Calculated properties

crystal	system	theory	result
rearranged bare m-HfO$_2$ (001)	recoil ejection of O from the surface, O sitting 1.59 Å below the top atom, 3-fold coordinated to substrate Hf, one run after a 12.32 eV kick straight out along the normal, lateral cell area 1.06 nm², 0 K	r2SCAN molecular dynamics	upward displacement of the O atom at 42.37 fs 3.52 Å; upward displacement of the O atom at 53.25 fs 4.00 Å; upward displacement of the O atom at 67.79 fs 4.54 Å; upward displacement of the O atom at 83.99 fs 5.05 Å
rearranged form of fluorinated wurtzite ZnO(10-10), with F	recoil ejection of O from the surface, kick along the outward normal to the O atom, which has 3 O-Zn bonds to the surface and lies 1.73 Å below the highest atom, 1.34 nm² cell at 0 K, one trajectory after a recoil of 7.284 eV	r2SCAN molecular dynamics	upward displacement of the O atom at 5.88 fs 0.54 Å; upward displacement of the O atom at 12.64 fs 1.07 Å; upward displacement of the O atom at 20.09 fs 1.50 Å; upward displacement of the O atom at 32.65 fs 2.03 Å; upward displacement of the O atom at 49 fs 2.54 Å; upward displacement of the O atom at 70 fs 3.06 Å